First-principles data

the aqueous cleavage of the Ge-Ge bond of GeH(SiH3)2-GeH3 (a cluster model of SiGe) by water, 3 further explicit waters, in pure water, direct path with no adduct / ωB97M-V/C-PCM//B3LYP-D4 (remark: this method missed its lab check; ωB97M-V's barriers for Ge and SiGe are far above those from measured etch rates) / Gibbs free energy barrier at 25 °C (largest rise from the reactants or any preceding minimum): 191.4 kJ mol⁻¹ / log10 k (Eyring, per bond, k in s⁻¹, 25 °C, pure water): -20.7
splitting of the silicon–hydrogen bond of SiH2(GeH3)–H (a cluster mimicking SiGe) by the HF2⁻ anion in water, 3 additional explicit H₂O, etchant at 1 mol L⁻¹, associative reaction path / DLPNO-CCSD(T)/CBS//B3LYP-D4 plus ωB97M-V/SMD solvation (remark: this method missed its lab check) / Gibbs free energy barrier at 25 °C (largest rise from the reactants or any preceding minimum): 81.1 kJ mol⁻¹ / log10 of the Eyring rate constant per bond (s⁻¹) at 25 °C and 1 M etchant: -1.4
peracetic acid (PAA) oxidation of the Si–Si bond of the Si model cluster Si(OH)F2–SiH3 in aqueous solution, explicit solvation by 3 extra waters, 1 molar etchant, oxidation in more than one elementary step / LC-ωPBE-D3(BJ)/SMD//B3LYP-D4 (remark: this method missed its lab check) / Gibbs free energy barrier at 25 °C (largest rise from the reactants or any preceding minimum): 72.6 kJ mol⁻¹ / log10 of the Eyring rate constant per bond (s⁻¹) at 25 °C and 1 M etchant: 0.1
NH3-assisted hydrolysis of the Ge–Si bond in the SiGe cluster model Ge(SiH3)(OH)2-SiH3 in aqueous solution, adduct-free direct alternative to the lowest reaction path identified, at 1 M etchant with 3 more explicit waters / r2SCAN-D4/SMD//B3LYP-D4 (remark: this method missed its lab check; ωB97M-V's barriers for Ge and SiGe are far above those from measured etch rates) / Gibbs free energy barrier at 25 °C (largest rise from the reactants or any preceding minimum): 100.5 kJ mol⁻¹